First-principles data

r²SCAN+rVV10 on r²SCAN geometries gives the recoil ejection of F from the surface of initially bare monoclinic HfO2(-111), then modified (added HF: 1.5 per nm²) (kick along the outward normal to the F atom, which has 1 F-Hf bond to the surface and lies 0.07 Å below the highest atom, 1.31 nm² cell at 0 K) (remark: not checked against measurements) a frozen-atom removal energy (to take neutral F far away with every atom frozen) of 7.30 eV. HSE06 on r²SCAN geometries predicts that the recoil ejection of SiO3 from the surface of initially bare β-Si3N4(10-10), then modified (2 N replaced by 3 O: 3.0 per nm²) (kick along the outward normal to the group SiO3 as a whole with ligands that it shared with its neighbours, which has 1 Si-N and 3 O-Si bonds to the surface and whose Si lies 1.04 Å below the highest atom, 1.32 nm² cell at 0 K) (remark: not checked against measurements) has a frozen-atom removal energy (to take neutral SiO3 far away with every atom frozen) of 18.61 eV. RPBE on r²SCAN geometries predicts that the recoil ejection of S from the surface of initially bare Mo(110), then modified (added S: 4.8 per nm²) (kick along the outward normal to the S atom, which has 3 S-Mo bonds to the surface and is outermost, 0.84 nm² cell at 0 K) (remark: the same calculation in r2SCAN missed its lab check on differences between elements' cohesive energies) has a frozen-atom removal energy (to take neutral S far away with every atom frozen) of 5.32 eV. DFT-r2SCAN gives the recoil ejection of MoO from the surface of monolayer of MoS2, then modified (S replaced by 2 O: 2.9 per nm²) (MoO pushed outward along the surface normal as a whole, 1 Mo-S and 3 Mo-O bonds to the substrate, Mo 1.53 Å under the highest atom, 1.40 nm² surface cell, 0 K) (remark: not checked against measurements) a frozen-atom removal energy (to take neutral MoO far away with every atom frozen) of 9.83 eV. HSE06 on r²SCAN geometries gives the recoil ejection of SiF2 from the surface of siloxane-bridged (0001) face of α-quartz SiO2, starting bare, with an added HF loading of 4.9 per nm² (center-of-mass impulse on SiF2 along the outward normal, with its Si atom 1.34 Å below the highest atom and 2 Si-O bonds to the substrate, cell area 1.44 nm², T = 0 K) (remark: not checked against measurements) a frozen-atom removal energy (to take neutral SiF2 far away with every atom frozen) of 10.22 eV. DFT-r2SCAN predicts that the recoil ejection of Cl from the surface of α-Al2O3(0001) slab with O exchanged for 2 Cl at a density of 2.9 per nm², starting from the clean surface (PKA: Cl with 2 Cl–Al bonds to the surface, depth from topmost atom: 0.24 Å, direction: outward normal, cell: 1.37 nm², temperature: 0 K) (remark: not checked against measurements) has a frozen-atom removal energy (to take neutral Cl far away with every atom frozen) of 5.68 eV. RPBE on r²SCAN geometries predicts that the recoil ejection of Al(OH2) from the surface of AlN(0001), with OH on three in four of the top Al atoms and H2O on the rest (kick along the outward normal to the group Al(OH2) as a whole, which has 3 Al-N bonds to the surface and whose Al lies 2.36 Å below the highest atom, 1.00 nm² cell at 0 K) (remark: not checked against measurements) has a frozen-atom removal energy (to take neutral Al(OH2) far away with every atom frozen) of 13.30 eV. HSE06 on r²SCAN geometries gives the recoil ejection of SiBr from the surface of (100) face of silicon, 2×1 reconstructed and covered with one hydrogen per dimer atom, after 5.1 hydrogen atoms per square nanometer are swapped for bromine (center-of-mass impulse on SiBr along the outward normal, with its Si atom 2.08 Å below the highest atom and 3 Si-Si bonds to the substrate, cell area 1.18 nm², T = 0 K) (remark: the same calculation in r2SCAN missed its lab check on differences between elements' cohesive energies) a frozen-atom removal energy (to take neutral SiBr far away with every atom frozen) of 6.27 eV. PBEsol on r²SCAN geometries gives the recoil ejection of O from the surface of O/Al(100) at a coverage of 0.8 atoms/nm² (O recoil perpendicular to and away from the surface, outermost site, 3 O–Al surface bonds, cell area 1.27 nm², 0 K) (remark: the same calculation in r2SCAN missed its lab check on differences between elements' cohesive energies) a frozen-atom removal energy (to take neutral O far away with every atom frozen) of 7.79 eV.